First-principles data

With optB86b-vdW, we obtain for a single HfS2 sheet placed on a single polar sheet of CuBiP2S6 ((√3×√3)R30° on (1×1), polar layer strained to fit, with HfS2 on its Cu-free face and its dipole pointing away from that face) (remark: not checked against measurements) an interlayer distance between facing atomic planes of 3.040 Å and a change in electrostatic potential from the vacuum below to the vacuum above of -0.340 V. With r²SCAN+rVV10, we obtain for a PtSe2-supported SnSSe layer (S-Sn-Se upward) in AbC AcB registry (stacking order: bottom → top, anions: uppercase, in-plane lattices: strained to match) (remark: not checked against measurements) an interlayer distance between facing atomic planes of 3.061 Å, an electrostatic potential jump from the vacuum below to the vacuum above of 428.6 mV, an interlayer shear mode frequency in the rigid-layer approximation of 14.7 1/cm, a layer-breathing phonon frequency with the layers treated as rigid of 25.0 1/cm and an interlayer electron transfer (bottom to top) of -2.99 ×10¹² cm⁻². Calculations on a bilayer of α-In2Se3-type Al2Se3 (fourfold side up) on α-In2Se3-type Al2Se3 (fourfold side down) in AbBcA BcAaB stacking (stacking listed bottom to top, anions in uppercase) with rev-vdW-DF2 (remark: not checked against measurements; sensitive to the choice of valence shells) yield an interlayer distance between facing atomic planes of 3.179 Å. With r²SCAN+rVV10, we obtain for an AbbA BaaB bilayer of GaSe-type Ga2SSe with an Se/Se interface, atomic planes S-Ga-Ga-Se-Se-Ga-Ga-S from the bottom (stacking listed bottom to top, anions in uppercase) (remark: not checked against measurements) an interlayer distance between facing atomic planes of 3.348 Å, an interlayer shear mode frequency in the rigid-layer approximation of 13.5 1/cm and a layer-breathing phonon frequency with the layers treated as rigid of 27.0 1/cm. Calculations on a bilayer of GaSe-type GaInS2 (S-In-Ga-S from the bottom) on SnS2 in AbC AbbA stacking (stacking order: bottom → top, anions: uppercase, in-plane lattices: strained to match) with optB86b-vdW (remark: not checked against measurements) yield an interlayer distance between facing atomic planes of 2.966 Å, an electrostatic potential jump from the vacuum below to the vacuum above of 404.8 mV, an interlayer shear mode frequency in the rigid-layer approximation of 17.6 1/cm and a layer-breathing phonon frequency with the layers treated as rigid of 29.4 1/cm.